BiPdTe in Pmn21
functional: r2SCAN+rVV10
ρλ along the worst axis: 18.6 ×10⁻¹⁶ Ω m²